First-principles data

compound & system & theory & remark & result \\
\hline
Σ33 (118)[1-10] symmetric tilt grain boundary in bcc Nb & - & PBEsol + Landauer transport & the same calculation in r2SCAN missed its lab check & RA 0.582 fΩ m²; ⟨R⟩, average electron reflection probability 53.2 %; ballistic Landauer conductance per unit area 0.9142 ×10¹⁵ S/m² \\
monoclinic HfO$_{2}$, space group P21/c, doped with europium (6.25% of cation sites) and containing 1.56% compensating oxygen vacancies & fully relaxed, single Hf$_{30}$Eu$_{2}$O$_{63}$ SQS & r2SCAN+rVV10 & not checked against measurements & polycrystalline bulk modulus in the Hill approximation 196 GPa; Hill average of the shear modulus, μ$_{H}$ 95 GPa \\
amorphous InGaZnO4 & O atom (bonded to 2 In and 1 Ga; 2.93 Å from the defect) at an O vacancy (charge 0; the missing O was bonded to 2 In and 2 Ga; nearest metals In at 1.6 Å, Ga at 2.0 Å, Ga at 2.4 Å, In at 2.6 Å and Zn at 2.9 Å) & r²SCAN & not checked against measurements; a learned potential made the glass; with the core hole its sign may differ & ΔE$_{B}$(O 1s, initial state) with respect to the pristine-film O average 0.10 eV; initial-state O 1s core-level binding energy shift relative to the same atom in the defect-free structure 0.23 eV \\
lone Cu adatom on an Cr-doped Cu(100) surface (1/4 of top-layer sites substituted) & - & transition-state theory on r2SCAN+rVV10 with PBEsol's prefactor & not checked against measurements; the added element's arrangement is assumed; the prefactor is assumed, and may be tenfold off & exchange frequency per pathway with a surface atom at 25 °C 0.0076 s⁻¹; exchange frequency per pathway with a surface atom at 100 °C 7.0 s⁻¹; exchange frequency per pathway with a surface atom at 250 °C 17000 s⁻¹; exchange frequency per pathway with a surface atom at 400 °C 1.2e+06 s⁻¹ \\
gaseous [ZnCl(NEt2)]2 & - & PBE0-D3(BJ) & - & electric dipole moment 1.02 D; HOMO level -6.97 eV; theoretical ε$_{LUMO}$ − ε$_{HOMO}$ 6.36 eV; ZPE 739.9 kJ mol⁻¹; standard entropy S° at 298 K 627 J/(mol K); harmonic vibrational frequency of the most intense IR band 2996 1/cm \\
tetragonal (P42/nmc) ZrO2 with Sc on 6.25% of the cation sites and Mo on 3.12% of the cation sites & stress-free, one quasi-random Zr29Sc2MoO64 cell & HSE & not checked against measurements & average high-frequency dielectric constant ε$_{∞}$ 4.74 \\
monoclinic ZrO$_{2}$ & Fe-for-Zr substitution, charge +1, spin 5/2, about C1 symmetry, nucleus: Zr with 7 O at 2.04 to 2.29 Å, 3.15 Å from the atom with the most spin & r2SCAN on HSE06 geometries & hardly checked against measurements for such a metal; the isotropic part is numerically unsure by about 3 MHz; the isotropic part lacks core polarization; in a test radical the isotropic part was over 25% off the all-electron value & isotropic component of the ⁹¹Zr hyperfine tensor -2.34 MHz \\
Ni adsorbed on free-standing single-layer GaS & - & r2SCAN+rVV10 & not checked against measurements & binding energy of the free neutral atom to the sheet (positive if bound) 2.93 eV \\